Computed values

PdRh₅Fe₂ (No. 139) by r2SCAN -> L* (CIELAB colour) 89, CIELAB a* -1, yellowness (b*) 2, colour coordinate C* (CIELAB) 2